{"formula": "NaBi2TaO6", "sg": "R3", "case": "+3% biaxial strain in the (10-10) plane", "xc": "r2SCAN+D3(BJ)-ATM", "computed bandgap energy [eV]": 3.41}
{"formula": "Fe4Al3", "sg": "No. 139", "case": "[001] axis strained uniaxially by +4.5%", "xc": "r2SCAN", "total magnetic moment per atom [μB per atom]": 1.34}
{"formula": "Mg3ZnO4", "sg": "No. 12", "case": "-1.5% (100) biaxial strain", "xc": "PBEsol", "atomic volume [Å³/atom]": 9.2}
{"formula": "MgHgZnSe3", "sg": "No. 8", "xc": "r2SCAN", "mean distance between the selenium site and the 4 closest atoms [Å]": 2.569}
{"formula": "La6Sn2ON", "sg": "No. 225", "xc": "HSE12s", "atomic volume [Å³/atom]": 26.2}
{"formula": "HfAl2Mn3", "sg": "No. 123", "xc": "r2SCAN", "atomic volume [Å³/atom]": 15.4}
{"formula": "Zn3Si", "sg": "No. 47", "xc": "LDA", "remark": "doubtful: it includes the strain energy of another functional's geometry", "enthalpy of formation [eV per atom]": 0.17}
{"formula": "Ba2Cu", "sg": "No. 12", "xc": "HSE06", "atomic volume [Å³/atom]": 41.9}